Calculated properties

Crystal & Symmetry & Case & Method & Remark & Result \\
\hline
monoclinic HfO2 & P21/c & Ag on the Hf site, net spin 1 μB at charge -2 and 0 μB at charge -3 & HSE & the host also self-traps holes; such energies were too low in their lab check & vertical emission energy for recombination of a valence band hole with the defect in charge state -3 1.87 eV; E_abs for hole photoemission to the valence band from q = -2 (vertical) 4.25 eV \\
bare Ta(110) vs. a-SiO2 (4.1 OH/nm²) & - & initial uptake of HfCl4 with no inhibitor, precursor at 10 Pa & transition-state theory on optB88-vdW//r²SCAN+rVV10 (no better than guessing on published processes) & r2SCAN+rVV10 missed its lab check on sticking probabilities; first steps on ideal surfaces, not a film's selectivity; one patch of a glass that a learned potential made; the slab has a lower form; this approach missed its lab check on selectivity; uptake on Ta(110) may be too high & lg of the substrate-to-substrate uptake rate ratio, Ta(110) divided by SiO2, T = 150 °C 0.0; lg of the substrate-to-substrate uptake rate ratio, Ta(110) divided by SiO2, T = 250 °C 0.0; lg of the substrate-to-substrate uptake rate ratio, Ta(110) divided by SiO2, T = 350 °C 0.1 \\
c-BN & - & nitrogen–boron divacancy, charge +1, spin 1/2, about Cs symmetry, nucleus: N with 4 B at 1.56 to 1.59 Å, 2.45 Å from the atom with the most spin & r²SCAN on HSE06 geometries & - & ¹⁴N NQCC 0.11 MHz; local spin population from Voronoi analysis 0.038 electrons \\
solid CoCl2 & R-3m & etch reaction CoCl2(s) + 2 Hhfac(g) → Co(hfac)2(g) + 2 HCl(g) & HSE06-D3(BJ)//r²SCAN+rVV10 & only r2SCAN+rVV10 has a lab check's verdict; another spin state is close in energy & overall reaction energy per atom removed 1.66 eV \\
splitting of chemisorbed CH3CH2CHC into adsorbed CH3CHCHC and a hydrogen adatom on Al-terminated RuAl(100) & - & - & optB88-vdW//rev-vdW-DF2 & the same calculation in rev-vdW-DF2 missed its lab check & ETS − EIS, with the adsorbed reactant as initial state 0.91 eV \\
gas-phase electron-impact dissociative ionization Zr(NCO)4 + e⁻ → NCO⁺ + Zr(NCO)3 + 2e⁻ & - & - & PBE0-D3(BJ)//ωB97X-D3(BJ) & not checked against measurements & thermochemical threshold at 0 K 16.83 eV \\
3C-SiC (F-43m) with P on 0.926% of the Si sites (4.5×10²⁰ cm⁻³) & - & periodic array of neutral dopants, at the undoped r2SCAN lattice, no spin-orbit coupling & LAK on r²SCAN geometries & the same calculation in HSE06 missed its lab check & calculated Eg(charged) − Eg(neutral) for the undoped host with as many extra electrons in jellium -0.015 eV; optical effective mass of the undoped host with the same number of electrons added in a jellium background 0.336 m0; bare plasma energy of the jellium-doped host at the same electron density 1.36 eV \\
a-InGaZnO4 at a low density of 5.53 g/cm³ & - & O atom (bonded to 1 In and 2 Ga at 1.86 to 2.13 Å), defect-free, quenched sample 4 & r²SCAN & such values missed their lab check; a learned potential made the glass & oxygen-17 quadrupolar coupling C_Q 6.36 MHz; η (EFG) 0.25 \\